Simulation summary

| Compound | Case | Method | Remark | Reaction energy for oxygen transfer from the film into the electrode [eV] |
|---|---|---|---|---|
| RuAl(110)/FE-Hf0.5Zr0.5O2(001) (Pca2_1)/RuAl(110) junction at zero bias (short circuit) | 8 cation planes thick, ordered alloy, CsCl-type RuAl strained to fit the film, abrupt single-domain model, polarization counted from cubic fluorite, polarized from bottom to top, with one O moved from the film's outermost layer into the electrode at the top interface, one per 79 Å², neutral cell | PBEsol on r2SCAN+rVV10 geometries | not checked against measurements; an unfinished lab check has two electrodes in the wrong order | 2.31 |